According to r²SCAN, Al<sub>3</sub>InPAs<sub>3</sub> [Pmm2] (pressurized to 2 GPa) has a static ε<sub>r</sub> of 10.8.
At the MACE-MPA-0 (machine-learned potential) level, rhombohedral SnPbK₂Cl₆ [R3] (remark: without LO-TO splitting) shows a top zone-centre optical mode of 237 cm⁻¹.
According to HSEsol, InNaRb<sub>2</sub>I<sub>2</sub>Cl<sub>2</sub> [P2/m] (remark: doubtful) has a hole effective mass (harmonic mean over directions) of 1.469 m0.
According to GGA-PBEsol, OsNbLiGe [F-43m] (remark: without LO-TO splitting) has a top zone-centre optical mode of 430 cm⁻¹.